Computed values

With r²SCAN+rVV10, we obtain for AgIn3P2Se2 [P-4m2] a rms displacement at 298 K (Se, c) of 0.118 Å and a rms displacement at 298 K (Se, perpendicular to c) of 0.151 Å.
Calculations on B₂SO₆ [Ibam, No. 72] with r2SCAN yield a rms displacement at 298 K (B, a) of 0.064 Å, a rms displacement at 298 K (B, b) of 0.081 Å, a rms displacement at 298 K (B, c) of 0.093 Å, a rms displacement at 298 K (S, a) of 0.069 Å, a rms displacement at 298 K (S, b) of 0.077 Å and a rms displacement at 298 K (S, c) of 0.057 Å.
With r2SCAN, we obtain for MgNb2S4 [Pnnm] a rms displacement at 298 K (Mg, a) of 0.099 Å, a rms displacement at 298 K (Mg, b) of 0.077 Å, a rms displacement at 298 K (Mg, c) of 0.087 Å, a rms displacement at 298 K (Nb, a) of 0.059 Å, a rms displacement at 298 K (Nb, b) of 0.061 Å and a rms displacement at 298 K (Nb, c) of 0.060 Å.
With r²SCAN+rVV10, we obtain for Pt₂CrSe₆ [C2/m, No. 12] a rms displacement at 298 K (Se, a) of 0.097 Å, a rms displacement at 298 K (Se, b) of 0.097 Å and a rms displacement at 298 K (Se, c) of 0.100 Å.
With r2SCAN, we obtain for Mg2(BO3)F [Pnma] a rms displacement at 298 K (O, a) of 0.072 Å, a rms displacement at 298 K (O, b) of 0.086 Å, a rms displacement at 298 K (O, c) of 0.079 Å, a rms displacement at 298 K (F, a) of 0.080 Å, a rms displacement at 298 K (F, b) of 0.086 Å and a rms displacement at 298 K (F, c) of 0.077 Å.
Calculations on H-LaBO₃ [P2₁/m, No. 11] with r2SCAN yield a rms displacement at 298 K (La, a) of 0.069 Å, a rms displacement at 298 K (La, b) of 0.075 Å, a rms displacement at 298 K (La, c) of 0.084 Å, a rms displacement at 298 K (B, a) of 0.080 Å, a rms displacement at 298 K (B, b) of 0.075 Å and a rms displacement at 298 K (B, c) of 0.089 Å.
With r2SCAN, we obtain for K₅Li₂EuF₁₀ [Pnma, No. 62] a rms displacement at 298 K (Eu, a) of 0.090 Å, a rms displacement at 298 K (Eu, b) of 0.079 Å, a rms displacement at 298 K (Eu, c) of 0.083 Å, a rms displacement at 298 K (F, a) of 0.130 Å, a rms displacement at 298 K (F, b) of 0.122 Å and a rms displacement at 298 K (F, c) of 0.121 Å.
Calculations on SrScIrO₆ [P312, No. 149] with r2SCAN yield a rms displacement at 298 K (Sr, c) of 0.082 Å, a rms displacement at 298 K (Sr, perpendicular to c) of 0.103 Å, a rms displacement at 298 K (Sc, c) of 0.111 Å, a rms displacement at 298 K (Sc, perpendicular to c) of 0.082 Å, a rms displacement at 298 K (Ir, c) of 0.092 Å and a rms displacement at 298 K (Ir, perpendicular to c) of 0.070 Å.